Calculated properties

1. V3Mn2Ga2 (R-3m): r²SCAN density of electronic states at ε_F 0.19 per eV per atom
2. CsTl2Br4 (Cmcm): r²SCAN+rVV10 density of electronic states at ε_F 0.51 per eV per atom
3. Ni3Ge (P63/mmc): r²SCAN density of electronic states at ε_F 0.52 per eV per atom
4. NiGaTe (R-3m): r²SCAN+rVV10 density of electronic states at ε_F 0.36 per eV per atom
5. Zr6MnGa2 (P-62m): r²SCAN density of electronic states at ε_F 1.04 per eV per atom
6. Ti6CBi (R-3m): r²SCAN density of electronic states at ε_F 0.47 per eV per atom
7. Sr2Ir4Sn3Bi (P-4m2): r²SCAN density of electronic states at ε_F 0.49 per eV per atom
8. YbPdAs (P-62m): r²SCAN density of electronic states at ε_F 1.82 per eV per atom
9. Ti3PdO (Cmcm): r²SCAN density of electronic states at ε_F 0.69 per eV per atom
10. Ba3Nb2S7 (I4/mmm): r²SCAN+rVV10 density of electronic states at ε_F 0.23 per eV per atom
11. VWMo6 (P4/mmm): r²SCAN density of electronic states at ε_F 0.46 per eV per atom
12. BaAg5Al2 (Immm): r²SCAN density of electronic states at ε_F 0.41 per eV per atom
13. Mg3Ag4 (R-3): r²SCAN density of electronic states at ε_F 0.26 per eV per atom
14. Na5IrO6 (C2/m): r²SCAN density of electronic states at ε_F 0.41 per eV per atom
15. V2WTe6 (C2/m): r²SCAN+rVV10 density of electronic states at ε_F 0.16 per eV per atom
16. Mg2Pd5 (C2/c): r²SCAN density of electronic states at ε_F 0.35 per eV per atom
17. La12ZnSi5 (Immm): r²SCAN density of electronic states at ε_F 0.92 per eV per atom
18. YHfPd2 (P4/mmm): r²SCAN density of electronic states at ε_F 0.82 per eV per atom
19. ScHf2Rh2 (Cmcm): r²SCAN density of electronic states at ε_F 0.63 per eV per atom
20. Mg2Ag2Ga (C2/m): r²SCAN density of electronic states at ε_F 0.28 per eV per atom
21. Ni6PtCu2 (C2/m): r²SCAN density of electronic states at ε_F 0.99 per eV per atom
22. La2Ni4AlSi (P-3m1): r²SCAN density of electronic states at ε_F 0.74 per eV per atom
23. MgRh2Bi4 (R-3m): r²SCAN+rVV10 density of electronic states at ε_F 0.45 per eV per atom
24. La2ScPt4Zn3 (P-4m2): r²SCAN density of electronic states at ε_F 0.49 per eV per atom